Simulation summary

LDA predicts that tetragonal Al4GaSb5 (I-4, No. 82) (remark: doubtful) has a mean electron mass of 0.29 electron masses.
WC predicts that BaRhTeO6 (P312) (remark: doubtful: the average over energy may be far from the value at the Fermi level itself, and can even change the other way) has a density of states within about 0.2 eV of the Fermi level of 0.552 states/eV per atom.
LDA gives orthorhombic TiCo2CuAlGa (Pmm2, No. 25) (Pmm2 atomic arrangement with 0% mixed pairs) (remark: doubtful: it includes the strain energy of another functional's geometry) an energy relative to the Pmm2 order with 50% unlike pairs of -2.422 meV/atom.
HISS predicts that Ti4CrN4 (I4/m) (+2.4% biaxial strain in the (001) plane) has a density of states within about 0.2 eV of the Fermi level of 0.285 states/eV per atom, a spin polarisation near the Fermi level of 9.63 % and a largest spin moment on one atom of 2.986 μB.
HSE06+D3(BJ) gives monoclinic Cu2TiTe3 (P21/m, No. 11) (lattice parameters set to Cu2ZrTe3 values) a calculated band gap of 0.6 eV.
r2SCAN+D3(BJ) predicts that monoclinic BiIn2GaTe6 (Cm, No. 8) has a mean distance from the Ga site to its 6 nearest neighbours of 3.113 Å.
r2SCAN gives monoclinic AgCuHgGeSe4 (C2, No. 5) a volume of 25 Å³ per atom.
PBEsol+DMFT predicts that orthorhombic NiCuAl (Imma, No. 74) has a largest lasting moment of a d shell in the paramagnet of 0.080 μB, a largest instantaneous moment of a d shell of 0.991 μB and a mass enhancement of the quasiparticles of 1.336.
MS-B86bl predicts that Ta11NbCr4 (Pm-3m) (-2% uniaxial strain along [111]) has a density of states within about 0.4 eV of the Fermi level of 1.199 states/eV per atom.
HSE06 predicts that monoclinic CsNaZnS2 (C2/c, No. 15) (ε_[100] = +3%, uniaxial) has a calculated smallest direct gap of 3.531 eV, a hole mass (harmonic mean over directions) of 1.016 m_e, an energy relative to the unstrained cell of 1.131 meV/atom and a uniaxial stress, positive in tension of 0.506 GPa.
LDA predicts that cubic RhCu7 (Fm-3m, No. 225) has a density of states within about 0.2 eV of the Fermi level of 0.452 states/eV per atom.
TM gives tetragonal Zn4MnSe4Te (I-4, No. 82) a largest spin moment on one atom of 4.320 μB.